Cu₂Ag₃ (space group P4/nmm, No. 129); DFT-r2SCAN; shear modulus: 31.9 GPa; Young's modulus: 87.7 GPa; Poisson ratio: 0.38; density: 10 g/cm³; hydrostatic bulk modulus: 118 GPa; universal anisotropy index: 2.5
ZnGa2Te2Se2 (space group C2); r2SCAN+rVV10; shear modulus: 24.9 GPa; Young's modulus: 62.4 GPa; Poisson ratio: 0.25; density: 5.43 g/cm³; hydrostatic bulk modulus: 41.8 GPa; universal anisotropy index: 0.88